First-principles data

We ran r²SCAN on Sc3TiNi4 [P4/mmm] and found that its E_f is -0.44 eV/atom. When In3AsTe3 [Cm] is calculated with HSE06, the E_f is -0.40 eV/atom. When In2(CN2)3 [R-3c] is calculated with r²SCAN, the E_f is -0.04 eV/atom. We ran r²SCAN on La4Ga2O9 [P21/c] and found that its E_f is -3.22 eV/atom. When Ag3Au2Sn [R32] is calculated with r²SCAN, the E_f is -0.03 eV/atom. We ran r²SCAN on TaGeH [P-6m2] and found that its E_f is -0.24 eV/atom. We ran HSE06 on NaCd2InTe4 [I-42m] and found that its E_f is -0.65 eV/atom. We ran r²SCAN on Sn2Te5 [C2/m] and found that its E_f is -0.10 eV/atom. When ZrZn2Ge2 [P-3m1] is calculated with r2SCAN+rVV10, the E_f is -0.31 eV/atom. When ordered HgSe0.5S0.5 [P-4m2] is calculated with r²SCAN, the E_f is -0.23 eV/atom. When Mg4SiS6 [Cc] is calculated with HSE06, the E_f is -1.34 eV/atom. We ran r²SCAN on Ag3GeO4 [P-1] and found that its E_f is -0.72 eV/atom.